- Pt(111)/wz-Al<sub>0.67</sub>Sc<sub>0.33</sub>N(0001)/Pt(111) heterostructure under short-circuit conditions, 8 cation planes thick, ordered alloy with zigzag chains of the rarer cation, fcc Pt strained to fit the film, abrupt single-domain model, with 1/3 N removed and 1/3 O added for each outermost cation at its top interface, polarized toward the top interface: r2SCAN+rVV10 (remark: not checked against measurements) zero-field out-of-plane polarisation of the structure at the film centre, referenced to the layered hexagonal structure 104.2 μC cm⁻², dielectric displacement at the film centre 103.3 μC cm⁻², strain normal to the interface at the film's mid-thickness, taking bulk with the same in-plane lattice as zero -0.2 %, bulk-averaged out-of-plane polar cation–anion offset Δz<sub>bulk</sub> 0.50 angstrom
- a shorted capacitor of tetragonal (P4mm) KNbO3 (001) between Ag(001) electrodes, 16 cation planes thick, ending in NbO2 below and KO above, fcc Ag strained to fit the film, abrupt single-domain model, polarized toward the top interface, reached by spontaneous reversal from the opposite polarity: r2SCAN+rVV10 (remark: not checked against measurements; carriers spilled into the film in r2SCAN+rVV10, so barriers and fields reflect a pinned band edge, not the interface) P<sub>z</sub>(E = 0) of the mid-film structure 45.2 μC cm⁻²
- shorted KNbO<sub>3</sub>-based FeCAP (P4mm phase, (001) orientation) with Pd(001) electrodes, 17 cation planes thick, ending in KO, fcc Pd strained to fit the film, abrupt single-domain model: r2SCAN+rVV10 (remark: not checked against measurements) P<sub>z</sub>(E = 0) of the mid-film structure 28.7 μC cm⁻², dielectric displacement at the film centre 27.6 μC cm⁻², strain normal to the interface at the film's mid-thickness, taking bulk with the same in-plane lattice as zero -0.8 %, bulk-averaged out-of-plane polar cation–anion offset Δz<sub>bulk</sub> 0.14 angstrom
- a shorted capacitor of polar (Pca21) HfO2 (001) between Au(111) electrodes, 8 cation planes thick, fcc Au strained to fit the film, abrupt single-domain model, polarization counted from cubic fluorite: r2SCAN+rVV10 (remark: not checked against measurements; an electrode reconstructed) polarisation perpendicular to the film for its central atomic structure at E = 0, relative to Fm-3m fluorite 56.1 μC cm⁻², dielectric displacement at the film centre 56.2 μC cm⁻², strain normal to the interface at the film's mid-thickness, taking bulk with the same in-plane lattice as zero -0.4 %